First-principles data

Q: What does DFT-PBEsol give for trigonal HfNb$_{3}$Mo$_{2}$N$_{6}$ [No. 156]?
A: The heat of formation is -1.04 eV per atom.

Task: estimate the DFT-PBEsol result for monoclinic In$_{3}$Al$_{6}$BC$_{2}$ [No. 12].
Answer: heat of formation 0.08 eV per atom

Q: What does SevenNet-l3i5 (machine-learned potential) give for orthorhombic LaAgZn$_{2}$ [No. 62]?
A: The heat of formation is -0.36 eV per atom.

Task: estimate the r2SCAN+rVV10+SOC result for TaNbPt4Al10 [Cmmm].
Answer: heat of formation -0.63 eV per atom